Calculated properties

## InPuVCl6 (P-31c)
r2SCAN+U results
avg. Bader charge (In): 0.85 e
avg. Bader charge (Pu): 2.06 e
avg. Bader charge (V): 1.46 e
avg. Bader charge (Cl): -0.73 e

## FeRuRh2 (I4/mmm)
r2SCAN results
V_zz at the Fe nucleus: 1.79 ×10²¹ V/m²
asymmetry parameter η of the Fe EFG tensor: 0.11
V_zz at the Ru nucleus: 1.50 ×10²¹ V/m²
asymmetry parameter η of the Ru EFG tensor: 0.13
Ru quadrupolar coupling magnitude: 16.7 MHz
highest Ru NQR frequency: 4.99 MHz

## YRu4P3 (P4/mmm)
r2SCAN results
Y 4d orbital occupancy per atom: 2.1
centre of gravity of the occupied Y 4d states with respect to the Fermi energy: -3.13 eV
Ru 4d orbital occupancy per atom: 7.4
centre of gravity of the occupied Ru 4d states with respect to the Fermi energy: -2.66 eV
P 3p orbital occupancy per atom: 3.3
centre of gravity of the occupied P 3p states with respect to the Fermi energy: -5.25 eV

## Cd2MnSbO6 (C2/m)
r2SCAN+U results
calculated bandgap: 1.6 eV

## CaYMg17 (R3m)
r2SCAN results
avg. Bader charge (Ca): 1.33 e
avg. Bader charge (Y): 1.33 e
avg. Bader charge (Mg): 0.60 e

## fibrous red phosphorus (P)
r2SCAN+rVV10 results
elastic stiffness constant C45: -0.2 GPa
elastic stiffness constant C46: 1.7 GPa
elastic stiffness constant C56: 3.7 GPa

## Y2Zr3Ir2 (C2/m)
r2SCAN results
Y 4d orbital occupancy per atom: 2.0
centre of gravity of the occupied Y 4d states with respect to the Fermi energy: -1.69 eV
Zr 4d orbital occupancy per atom: 3.0
centre of gravity of the occupied Zr 4d states with respect to the Fermi energy: -2.14 eV
Ir 5d orbital occupancy per atom: 8.0
centre of gravity of the occupied Ir 5d states with respect to the Fermi energy: -3.27 eV

## Ba2MnTeSe2 (Pnma)
r2SCAN+rVV10 results
Ba 5p orbital occupancy per atom: 6.0
normalized first moment of the occupied Ba 5p projected density of states about the VBM: -12.85 eV
Mn 3d orbital occupancy per atom: 5.4
normalized first moment of the occupied Mn 3d projected density of states about the VBM: -2.76 eV
Te 5s orbital occupancy per atom: 1.8
normalized first moment of the occupied Te 5s projected density of states about the VBM: -10.32 eV